Simulation summary

We ran DFT-HSE06 on a SrPb2Te3(11-20) slab (P-3m1, No. 164) (t_film = 4.6 Å) and found that its surface energy γ is 0.2 J m⁻².
In the lab, undoped CdSiP2 (chalcopyrite, I-42d) shows a band gap of 2.2 eV (0 K). When a Mo-on-Cd substitution (Mo_Cd) in CdSiP2 chalcopyrite (1 out of 10) is calculated with r2SCAN+rVV10, the calculated largest energy gap near the Fermi level is 0.771 eV and the calculated gap between the highest occupied and lowest unoccupied levels is 0.771 eV.